Computed values

We ran MACE-MPA-0 (machine-learned potential) on Sc10Sb3P5Te2 [Amm2, no. 38] and found that its formation enthalpy is -1.2 eV/atom.

We ran MS1 on InCuAu2 [I4/mmm, no. 139] and found that its formation enthalpy is -0.1 eV/atom.